[PBE] cubic Pd1 Pt3 in #221: shear modulus (Hill average) = 59.09 GPa, Young's modulus (Hill average) = 163.3 GPa, highest zone-centre vibration of the computed cell = 196.3 cm⁻¹, Poisson's ratio (Hill average) = 0.382, longitudinal speed of sound in a polycrystal = 4.081 km/s, transverse speed of sound in a polycrystal = 1.786 km/s
[PET-OMAD-S+D3(BJ) (machine-learned potential)] monoclinic In4 S1 Se2 Te1 in #8: shear modulus (Hill average) = 16.56 GPa, Young's modulus (Hill average) = 42.44 GPa, Poisson's ratio (Hill average) = 0.282